HSE run on 4H-SiC (space group P63mc), C on Si's site next to Mg on Si's site, 4H polytype, charge +1, spin 3/2, on the hexagonal site of Si and the quasi-cubic site of Si, about Cs symmetry, nucleus: C with 3 Si at 1.86 Å and 1 Mg at 2.24 Å, 5.23 Å from the atom with the most spin finished: A_iso(¹³C) = 17.5 MHz, dipolar part of the ¹³C hyperfine interaction, (A∥ − A_iso)/2 = 12.8 MHz, net unpaired spin inside the atomic Voronoi polyhedron = 0.418 electrons, s-projected spin magnetization within the atom's PAW sphere = 0.015 electrons, l = 1 component of the spin population in the atom's PAW sphere = 0.222 electrons
GGA-PBEsol run on tungsten (space group Im-3m), Rh_W at a ⟨100⟩-type edge dislocation, Burgers vector ⟨100⟩, line along ⟨011⟩, glide plane (011), one defect per 8.9 Å of line (remark: the same calculation in r2SCAN missed its lab check) finished: Eb to the dislocation, positive if attractive = 1.89 eV
TASK run on Ge dangling bond (backed by two Si and one Ge) with added OH near the interface of SiO2 on relaxed Si0.5Ge0.5(001), 0.5 Å into the Si0.5Ge0.5 from interface 2 (remark: one site in one model; shallow levels aren't counted; a lower structure may be missing) finished: equilibrium defect charge state across the full band gap of Si0.5Ge0.5 = 0.00 e
rev-vdW-DF2 run on otherwise H-passivated Si(001)-(2×1) surface, band of the symmetric Ge-H stretch of GeH2 bonded to two Ge (one mode per cell) at the reacting site after the step Ge2H6(g) → Ge2H5* + H* (at the two atoms of one dimer (bare Ge and bare Ge)), 2.4 nm² cell (remark: the product may have lower forms) finished: harmonic normal-mode frequency = 2017 1/cm
r2SCAN+rVV10 run on β-ZrF4(100) with one added ZrF4 unit, added Zr atom (originally bonded to 6 F) carrying 1 H (the surface has 1 F fewer), 1.54 nm² cell finished: net Bader charge on the Zr atom = 2.74 e, Zr atom outward displacement = -0.06 Å, bond length from the Zr atom to its nearest bonded surface atom = 2.09 Å, number of surface atoms still bonded to the Zr atom = 3
rev-vdW-DF2 run on β-Si3N4(0001) with 6.0 NH2 and 6.0 NH per nm², band of the C-C stretch of CH3 bonded to C (mixed with the rock of CH3 bonded to C; the 2nd highest in wavenumber of 3 such; 2 modes per cell) at the reacting site after the step N-H* + Mo(NtBu)2(NMe2)2 → N-Mo(NtBu)2(NMe2)* + HNMe2, 1.5 nm² cell (remark: such values missed their lab check in r2SCAN+rVV10; the product may have lower forms) finished: intensity-weighted ⟨ν̃_harm⟩ = 893 1/cm
r²SCAN run on gallium(III) nitride, Si(Ga)–Fe(Ga) pair, charge 0, C1 symmetry, local vibrational mode: the 3rd highest of 8, mainly a stretch of N-Si (remark: may lie within the host's longitudinal optical band) finished: proportion of the vibrational mode's kinetic energy carried by an N neighbour 1.79 Å away from the Si of the defect (greatest share of 3 such neighbours) = 0.55, fraction of the mode's kinetic energy localized on the defect's Si atom = 0.12, fractional contribution to the mode's kinetic energy from the 2nd largest contributor of 3 nitrogen atoms 1.79 Å from the defect's silicon = 0.11, fraction of the mode's kinetic energy on an N atom 1.79 Å from the defect's Si (3rd largest fraction among 3 such atoms) = 0.03, mode kinetic energy fraction on N at 1.74 Å from the defect's Si = 0.02
r2SCAN on HSE06 geometries run on rutile (titania), Mo(Ti) defect, charge +1, spin 1/2, about Cs symmetry, nucleus: Ti with 6 O at 1.93 to 2.01 Å, 3.61 Å from the atom with the most spin, mean of 2 alike (remark: hardly checked against measurements for such a metal; its structure isn't quite that of the measured centre; in a test radical the isotropic part was over 25% off the all-electron value) finished: A_iso(⁴⁷Ti) = -4.22 MHz, ⁴⁷Ti anisotropic hyperfine coupling b (A∥ = a + 2b) = -0.49 MHz
transition-state theory with Eckart tunneling on r2SCAN-D4//ωB97X-D3(BJ) run on the gas-phase protolysis WH2Cp2 + HN(CH3)2 → WH(N(CH3)2)Cp2 + H2 (remark: the same calculation in ωB97M-V missed its lab check on rates) finished: log₁₀ of the rate coefficient in cm³ molecule⁻¹ s⁻¹ at 100 °C in the high-pressure limit = -50.7, log₁₀ of the rate coefficient in cm³ molecule⁻¹ s⁻¹ at 200 °C in the high-pressure limit = -43.1, log₁₀ of the rate coefficient in cm³ molecule⁻¹ s⁻¹ at 300 °C in the high-pressure limit = -38.2, log₁₀ of the rate coefficient in cm³ molecule⁻¹ s⁻¹ at 400 °C in the high-pressure limit = -34.6
RPBE//r2SCAN+rVV10 run on amorphous Ta2O5 with 4.7 OH per nm², reaction O-TaCl4* + H2O → O-TaCl3(OH)* + HCl (co-reactant's ligand exchange; following O-H* + TaCl5 → O-TaCl4* + HCl; the grafted Ta is bonded to one O of the surface; one surface proton has also moved), 1.27 nm² cell (remark: r2SCAN+rVV10 missed its lab check on barriers; one patch of a glass that a learned potential made; the barrier may be largely the molecule's release from another site; the reference surface relaxed to a lower form) finished: ΔE‡ relative to the adsorbed reactants = 0.59 eV, barrier height measured from the separated reactants = 0.20 eV, reverse barrier height measured from the adsorbed product state = 0.19 eV, effective barrier with desorption included (largest climb from any state to a later one along the reaction path) = 0.68 eV
PBE0-D3(BJ)/SMD//B3LYP-D4 run on F⁻-induced Nb–O bond scission in the Nb2O5 model cluster NbO(OH)2-ONbO(OH)2 in water, 3 further explicit waters, etchant at 1 mol/L, a path on which the metal first binds the new group (remark: this method missed its lab check; no saddle was found, so a constrained structure stands in for it; includes the metal's uptake of water; the metal may hold too few waters; forms with a further bridge, which can be much lower, were left out) finished: Gibbs free energy change ΔG on going from the separated reactants to the second TS (Nb–O scission) at 25 °C = 0.2 kJ/mol
PBEsol ΔSCF on r2SCAN geometries run on aluminum nitride, Si(Al)–Si(Al) pair, charge 0, atom: N with 1 Si at 1.71 Å and 2 Al at 1.86 Å, 1.7 Å from the defect (remark: such values missed their lab check) finished: N 1s XPS chemical shift relative to the defect-free host = -0.44 eV
r2SCAN+rVV10 run on a-SrTiO3, reaction Sr-O + H2 → Sr-H + H-O of one molecule with one Sr-O bond, at one 2.54 Å bond picked for a low transition state, with the attacked Sr bonded to 7 O, and the leaving O to 1 Ti and 3 Sr at angles of 100°, 104° and 146° to the bond, at the transition state (remark: a learned potential made the glass; other bonds change too; reducing the cations instead may be far more favourable; the attacked bond doesn't fully break) finished: Bader charge on Sr at the site of attack = 1.62 e, q_Bader(leaving O) = -1.26 e, Bader effective charge of the attacking H atom from the molecule = -0.52 e, q_Bader(transferred H) = 0.41 e
HSE06 on r2SCAN geometries run on amorphous In-Ga-Zn oxide (In:Ga:Zn = 5:1:6), Zn atom (bonded to 4 O; 2.90 Å from the defect) at interstitial H (charge -1; as a hydroxyl; nearest metals Zn at 2.3 Å, Zn at 2.4 Å, Zn at 2.5 Å, In at 2.5 Å and Zn at 2.8 Å) (remark: such values missed their lab check; a learned potential made the glass; it may ionize in a larger cell; metals trap two of the electrons, and in HSE06 such forms are almost never as stable as charge +1) finished: ⁶⁷Zn C_Q = 28.6 MHz
harmonic transition-state theory on rev-vdW-DF2 run on reaction Mo((CH3)3CN)2(N(CH3)2)2* → Mo(CH3C(CH2)(CH3)N)((CH3)3CN)(N(CH3)2)2* + H* on Si-terminated tetragonal MoSi2(112) precovered with 4.8 Cl per nm², 1.65 nm² cell (remark: this method missed its lab check on clean surfaces' barriers; the surface itself rearranges; the layer rearranges into a higher form than its reference, and a lower one may exist; may be too fast, as any rise to the separated fragments isn't counted) finished: log10 of the forward rate coefficient in s⁻¹ at 200 °C = -6.9, log10 of the forward rate coefficient in s⁻¹ at 300 °C = -3.4, log10 of the forward rate coefficient in s⁻¹ at 400 °C = -1.0, log10 of the reactive sticking probability at 300 °C, assuming no blocking by the layer = -14.7
HSE run on zinc-blende GaAs (space group F-43m), Ta on Ga's site, charge +2 (remark: from a small supercell, whose images affect the defect strongly) finished: Ta self-force constant (same in all directions) = 17.4 eV/Å²
r²SCAN run on a regular Si-Ge bond near the interface of SiO2 on Ge(001), 0.2 Å into the amorphous SiO2 from interface 2, total charge 0, reaction: Si-Ge + HF → Si-F + H-Ge (remark: one path at one site in one model; an end point may not be fully relaxed; the path dips below its start; not checked against measurements) finished: energy of the initial state with respect to the neutral site plus free HF = -0.23 eV
DD-r2SCAN run on indium(III) phosphide, W(In) defect, in its lowest form at each charge finished: elastic dipole P at charge +1, Fermi level at the valence band maximum, with Pij = P δij (positive for expansion of the host) = -3.2 eV
r²SCAN run on rhombohedral perovskite LAO, N(O)–Hf(Al) pair, in its lowest form at each charge (remark: rough, as the host's stress is far from linear; not checked against measurements) finished: Ω_rel for q = +2 with EF at the valence-band maximum = 19.1 Å^3, charge-state +2 relaxation volume, Fermi level pinned to the conduction band edge = 17.2 Å^3, strain derivative of the defect formation energy, dE_f/dε, for biaxial tension in the (001) plane, q = +2, EF at the VBM = -454 meV/%, lowest slope of formation energy vs. tensile strain among defect orientations, uniaxial stress along [100], charge +2, Fermi level at the valence band maximum = -162 meV/%, max ∂E_form/∂ε for [100] uniaxial stress, tension positive, maximum taken over orientations, charge state q = +2, εF = VBM = -48 meV/%
HSE06 on r2SCAN geometries run on non-crystalline In-Zn oxide of metal composition In:Zn = 2:1, O atom (bonded to 3 In at 2.07 to 2.09 Å), defect-free, quenched sample 7 (remark: such values missed their lab check; a learned potential made the glass) finished: ¹⁷O NMR quadrupolar coupling parameter C_Q = 4.64 MHz
r2SCAN+rVV10 with HSE06 band edges run on Mg3CdTe4 (space group P-43m), vanadium substituting for Mg, an ordered alloy, in the growth that favours it most, with chemical potentials relative to the elements of -0.25 eV for V and -1.02 eV for Mg (remark: an unsure finite-size correction; not checked against measurements) finished: defect formation energy at the valence band maximum (q = +3) = 0.75 eV
r²SCAN run on amorphous oxide with a metal composition of In:Ga:Zn = 1:3:6, 11 O atoms (those within 4 Å of the defect) at interstitial H (charge -1; as H on metal; nearest metals Ga at 1.6 Å, Ga at 2.0 Å, Ga at 2.9 Å, In at 3.0 Å and Zn at 3.3 Å) (remark: not checked against measurements; a learned potential made the glass; usually not the lowest form at this charge; without the cell's charged background, about 0.2 eV higher per unit of positive charge) finished: mean initial-state O 1s core-level shift (CLS) in binding energy vs. the same atoms without the defect = -0.12 eV
RPBE on rescaled r2SCAN geometries run on tantalum mononitride (space group Fm-3m), suspended (110)-oriented film, 1.09 nm in thickness,, 7 atomic layers finished: largest atomic moment, m_max = 0.27 μ_B, lowest site magnetic moment (largest moment taken as positive) = 0.00 μ_B, Σμ_i over all atoms in the 14-atom cell = 0.62 μ_B
HSE run on silicon carbodiimide nitride (space group Aea2), vanadium substituting for C, with the pure elements as reservoirs (remark: a hybrid suits this metal reservoir poorly; not checked against measurements) finished: energy of defect formation with the Fermi level at the gap centre = 1.04 eV, equilibrium charge state for a mid-gap Fermi level = 0.00 e, defect formation energy at the valence band maximum (q = +1) = -1.16 eV, defect formation energy at the valence band maximum (q = 0) = 1.04 eV, defect formation energy at the valence band maximum (q = -1) = 4.92 eV, defect formation energy at the valence band maximum (q = -2) = 8.89 eV